{"formula": "monoclinic NbIBr₃", "sg": "#12", "xc": "r²SCAN+rVV10", "heat of formation [eV atom⁻¹]": -0.9}
{"formula": "orthorhombic Ca₂CoNiSi₆", "sg": "#38", "case": "compare: mixture", "xc": "BEEF-vdW against the same mixture", "BEEF-vdW energy relative to the mixture of competing phases [meV per atom]": 5}
{"formula": "monoclinic Cu₂VO₃(PO₄)", "sg": "#8", "xc": "DFT-r2SCAN", "volume per atom [A^3/atom]": 12}
{"formula": "rhombohedral Cs₃Au₃Sb₂", "sg": "#166", "xc": "HSE06 with spin-orbit coupling", "Eg,dir − Eg (HSE06+SOC) [eV]": 0.09, "SOC-induced band gap narrowing (HSE06) [eV]": 0.08}
{"formula": "YMn8Ga4", "sg": "I-4m2", "xc": "DFT-r2SCAN", "calculated band gap Eg [eV]": 0.0}
{"formula": "tetragonal HgBe₃Te₄", "sg": "#121", "xc": "DFT-HSE06", "magnetic moment [μB/atom]": 0.0}
{"formula": "monoclinic BrF", "sg": "#9", "xc": "r²SCAN+rVV10", "calculated band gap Eg [eV]": 1.6}
{"formula": "orthorhombic ScUS₃", "sg": "#63", "xc": "DFT-r2SCAN", "density [g/cm³]": 5.94, "E_compound − E_competing phases [meV per atom]": -30, "cohesive energy [eV atom⁻¹]": 5.77}